Calculated properties

LaCoNi8In2 (P4/mbm)
functional: DFT-PBE
magnetic moment: 0.28 Bohr magnetons per atom

Sr2Ca2As2O (Imm2)
functional: DFT-r2SCAN
bulk modulus B_0: 53 GPa

VPtNi (Imm2)
functional: DFT-PBEsol
formation enthalpy: -0.46 eV atom⁻¹

FeCo₃PtNi₃ (Pmm2), -2.4% uniaxial strain along [010]
functional: DFT-PBEsol
mean atomic volume: 11.1 Å3/atom

TlI, sheet, +2% biaxial strain in its plane
functional: DFT-PBE
directionally averaged hole effective mass (harmonic mean): 0.404 m₀
strain energy per atom: 3.773 meV per atom
average in-plane stress (tensile positive): 0.455 N/m

Cd₃S₂Se (P3m1)
functional: DFT-PBE
effective mass of electrons: 0.10 m₀

PbZnO₂ (P4/nmm)
functional: DFT-PBEsol
mean atomic volume: 17.7 Å3/atom

ordered InCl₀.₅I₀.₅ (Amm2), -1.5% uniaxial strain along [010]
functional: DFT (LDA)
calculated energy gap: 0.69 eV

Hf₃Ru₂CoAs₃ (Amm2), +1.5% biaxial strain in the (001) plane, other dimensions held
functional: WC
calculated energy gap: 0.00 eV

Cs₂ZrF₄Br₂ (P4/mmm)
functional: PET-MAD-S 1.6 (machine-learned potential)
mean atomic volume: 25.2 Å3/atom

ordered Sc₀.₈In₀.₂N (C2/m), +1.6% uniaxial strain along [001], other dimensions held
functional: DFT-PBEsol
calculated direct gap E_g,dir: 1.290 eV

PtSn₂Nb₂S₁₀ (Cm)
functional: PBE+D3(BJ)
smallest first-neighbour distance of sulfur: 2.313 Å
longest S bond length in the first coordination shell: 2.740 Å

InAlO₃ (P6₃/mmc), at 1.5 GPa
functional: rSCAN
effective mass of electrons: 0.30 m₀

LiScMn₂O₄ (P4/nmm)
functional: DFT-r2SCAN
magnetic moment: 0.00 Bohr magnetons per atom

Ba₂ZrRuO₆ (P4/mmm)
functional: DFT-PBEsol
remark: not the ground state
density of states within about 0.2 eV of the Fermi energy: 0.444 states/eV per atom
DOS spin polarization near E_F: 7.21 %

In3PAsSb (Pm)
functional: PW91
mean atomic volume: 30.9 Å3/atom